When Ca₆AlSnO₂ in Fm3̄m is calculated with MGGAC, the density of states within about 0.2 eV of the Fermi energy is 0.554 states/eV per atom.
When NaBSe₂ in I4̄2d is calculated with r²SCAN, the atomic volume is 19.7 Å³/atom.
When CrI3 in Pm-3m is calculated with r²SCAN, the calculated band gap is 0.00 eV. As measured, CrI3 (phase not stated) has a band gap of 1.2 eV (bulk, approximate).
When Mn₃Co₂PtCu₂ in Fmm2 is calculated with r²SCAN (remark: doubtful: it relaxed to a cell whose proportions differ from the given one's by over 8%), the density of states within about 0.4 eV of the Fermi energy is 0.596 states/eV per atom and the maximum spin magnetic moment on a single atom is 3.962 μB.